First-principles data

compound & symmetry & case & functional & remark & surface energy σ [J m-2] \\
\hline
Ir3Co(100) surface & #139 & 3.7 Å film & LDA & doubtful: it includes the strain energy of another functional's geometry & 3.72 \\
V2Au(001) surface & #12 & 17.7 Å film & MACE-MPA-0 (machine-learned potential) & - & 1.35 \\
TiRhPtZn(100) surface & #119 & 10.0 Å film & r2SCAN+SOC & - & 2.37 \\
Zr3Ru2NiGa3 & P-62m & (10-10) surface, 18.4 Å film & r²SCAN & - & 2.11 \\
delafossite CuGaO2(10-10) surface & - & 4.3 Å film & vdW-DF2 & doubtful: it includes the strain energy of another functional's geometry & 1.56 \\
CaRhSb2 & P4/nmm & (100) surface, 10.8 Å film & BLYP & - & 0.47 \\
orthorhombic Mo2C(110) surface & - & 3.7 Å film & r²SCAN & - & 2.97 \\
Hf6Sn2Ge & P-62m & (10-10) surface, 13.1 Å film & SG4 & doubtful: it includes the strain energy of another functional's geometry & 2.06 \\
Ti5Cu & Cmmm & (100) surface, 4.0 Å film & SevenNet-0 (machine-learned potential) & - & 1.56 \\
CoAuCu4Sn6(10-10) surface & #164 & 10.6 Å film & HISS & doubtful: it includes the strain energy of another functional's geometry & 0.98 \\
Y5RhPd4 & P4/mmm & (101) surface, 10.1 Å film & r2SCAN+rVV10 & - & 1.67 \\
Pt2Pd3Cu & P4/mmm & (101) surface, 10.7 Å film & optB88-vdW & doubtful: it includes the strain energy of another functional's geometry & 1.89 \\
CaVB4 & P6/mmm & (11-20) surface, 9.1 Å film & PET-MAD-S 1.6 (machine-learned potential) & - & 2.06 \\
Sc3ZnAl3Ge2(10-10) surface & #189 & 17.6 Å film & PBEsol & - & 1.33 \\
SrNiSiN(100) surface & #129 & 5.6 Å film & PBEsol & - & 1.45 \\
YFeIrSi2 & I-4m2 & (100) surface, 6.0 Å film & SevenNet-l3i5 (machine-learned potential) & - & 1.80 \\